We ran DFT (r2SCAN) on Sr2HfGeO6 (I4/m) and found that its energy gain upon hole self-trapping is 0.31 eV and its single-particle level of the hole polaron measured from the VBM is 1.34 eV.